Q: What does PBEsol on r2SCAN geometries give for Hf on Al's site at the antiphase boundary on (112) in NiAl (Pm-3m) (with a shift of 1/2[11-1]) (remark: not checked against measurements)?
A: The segregation energy at the site closest to the fault plane (negative = bound) is -0.320 eV and the minimum segregation energy among sites near the fault, negative if attractive is -0.332 eV.

Task: estimate the DFT (PBEsol) result for Gd-doped tetragonal (P42/nmc) ZrO₂ with Gd on 6.25% of cation sites and compensating vacancies on 1.56% of O sites (clamped to the polar phase's (111) plane at +2% biaxial strain, in its own lowest orientation, one quasi-random Zr30Gd2O63 cell) (remark: not checked against measurements; the tetragonal cell is distorted, and is tetragonal only on average).
Answer: average ion-clamped dielectric constant ε∞ 5.44